Calculated properties

Crystal	Space group	System	Method	E<sub>form</sub> [eV per atom]
CuTiSi	No. 62	-	r2SCAN	-0.57
ZnNb<sub>2</sub>N	No. 63	-	r2SCAN	-0.72
Ga<sub>2</sub>Co	No. 123	-	r2SCAN+rVV10	-0.21
Al<sub>2</sub>IrNb<sub>3</sub>	No. 191	-	r2SCAN	-0.44
Be<sub>4</sub>MgTeSe<sub>4</sub>	No. 4	-	r2SCAN+rVV10	-0.91
V<sub>7</sub>Ta<sub>8</sub>PaO<sub>40</sub>	No. 8	-	r2SCANh	-2.88
Hf<sub>7</sub>TeO<sub>16</sub>	No. 7	-	r2SCAN	-3.43
AlZn<sub>11</sub>Pt<sub>4</sub>	No. 139	-	PBEsol	-0.38
BeHg<sub>2</sub>Cu<sub>5</sub>Ge<sub>2</sub>Te<sub>10</sub>	No. 82	-	r2SCAN	-0.16
Al<sub>2</sub>ZnSe<sub>4</sub>	No. 82	-	r2SCAN+rVV10	-0.98
CuRe<sub>35</sub>	No. 187	NSP calculation	r2SCAN	0.02
Ga<sub>2</sub>Cu<sub>9</sub>Pt<sub>2</sub>IrNi<sub>2</sub>	No. 10	-	r2SCAN+rVV10	-0.14